First-principles data

formula  symmetry  case  functional  CBM depth below vacuum [eV]  lab value
InGa₂P₂As  Cm  (010) facet, film 6.0 angstroms in thickness  DFT-PBEsol  4.84  -
ordered AlP₀.₂As₀.₈  R3m  (112̄0) facet, film 4.0 angstroms in thickness  DFT-PBE  3.71  -
Cu₂GaBSe₄  I4̄  (100) facet, film 13.3 angstroms in thickness  DFT (LDA)  5.17  -
ZnSiN2  R3m  (11-20) surface, 9.3 Å film  PBE+D3(BJ)  4.26  -
lanthanum(III) oxide  P3̄m1  (0001) facet, film 5.9 angstroms in thickness  DFT-PBE  1.76  La2O3 (P-3m1): electron affinity 1.9 eV
CdZnO2  P3m1  (11-20) surface, 6.8 Å film  DFT (LDA)  5.33  -
Sc₂InN₃  P3̄m1  (101̄0) facet, film 14.0 angstroms in thickness  DFT-HSE06  3.18  -
CdHg₂Te₃  Imm2  (010) facet, film 13.8 angstroms in thickness  DFT-PBEsol  4.46  -